BaCuAs (I41md), (100) surface, 6.6 Å film
functional: r2SCAN
E_surf: 0.95 J m-2

tetragonal rubidium (#139), (001) slab, 21.3 Å thick
functional: r²SCAN+SOC
E_surf: 0.10 J m-2

Ti6MoCo5 (Cmmm), (010) surface, 6.3 Å film
functional: HSE06
remark: doubtful: it includes the strain energy of another functional's geometry
E_surf: 2.13 J m-2

trigonal KAsSeO₆ (#149), (112̄0) slab, 4.8 Å thick
functional: PBEsol
E_surf: 0.42 J m-2

Sb4SeTe5 (Imm2), (100) surface, 6.5 Å film
functional: SCAN+rVV10
remark: doubtful: it includes the strain energy of another functional's geometry
E_surf: 0.36 J m-2

tetragonal FePdOTe (#129), (101) slab, 7.0 Å thick
functional: CHGNet 0.3.0 (machine-learned potential)
E_surf: 0.36 J m-2

ZrCo2P2 (P-3m1), (11-20) surface, 7.3 Å film
functional: LDA
remark: doubtful: it includes the strain energy of another functional's geometry
E_surf: 2.28 J m-2

orthorhombic ZnRh₂B (#63), (110) slab, 11.2 Å thick
functional: HISS
remark: doubtful: it includes the strain energy of another functional's geometry
E_surf: 2.09 J m-2

tetragonal ordered Ta₀.₁₂₅Nb₀.₈₇₅ (#139), (100) slab, 6.9 Å thick
functional: HSE06
remark: doubtful: it includes the strain energy of another functional's geometry
E_surf: 2.32 J m-2

cubic GaAgMgCa (#216), (110) slab, 9.8 Å thick
functional: HSE06
remark: doubtful: it includes the strain energy of another functional's geometry
E_surf: 0.63 J m-2

hexagonal PdPtMg₄Ge₂ (#187), (112̄0) slab, 6.6 Å thick
functional: optB88-vdW
remark: doubtful: it includes the strain energy of another functional's geometry
E_surf: 0.84 J m-2

MgAgP (F-43m), (110) surface, 10.7 Å film
functional: r2SCAN
E_surf: 0.78 J m-2

orthorhombic titanium orthosilicate (#65), (010) slab, 9.4 Å thick
functional: PET-OMAD-S (machine-learned potential)
E_surf: 1.30 J m-2

InGaAs2 (P-4m2), (100) surface, 14.5 Å film
functional: PET-MAD-S 1.6 (machine-learned potential)
E_surf: 0.60 J m-2

tetragonal Sn₂Rh (#140), (101) slab, 10.6 Å thick
functional: LDA
remark: doubtful: it includes the strain energy of another functional's geometry
E_surf: 1.17 J m-2

hexagonal Pd₂La₂SiAs (#187), (112̄0) slab, 8.6 Å thick
functional: r2SCAN
E_surf: 1.30 J m-2